First-principles data

At the DFT-r2SCAN level, HfNiZn2 [Cmcm] shows a Hf 5d electron count per atom (filled states) of 3.4, a DOS-weighted average of E − E_F over occupied Hf 5d states of -2.44 eV, a Ni 3d electron count per atom (filled states) of 8.9, a DOS-weighted average of E − E_F over occupied Ni 3d states of -2.13 eV, a Zn 3d electron count per atom (filled states) of 9.9 and a DOS-weighted average of E − E_F over occupied Zn 3d states of -7.41 eV.
At the DFT-r2SCAN level, Cu2 Ge1 [P4/nmm, no. 129] shows a real permittivity ε′ at 633 nm of -12 and an ε_2 at 633 nm of 6.7.